According to rev-vdW-DF2, AlHCl* dissociation to AlCl* + H* at the (0001) surface of ruthenium has a Al-H distance in the transition state (breaking bond) of 2.42 Å, a magnitude of the transition state's imaginary frequency (rigid slab) of 431 cm-1 and a net Bader charge on the adsorbate in the transition state of 0.78 e.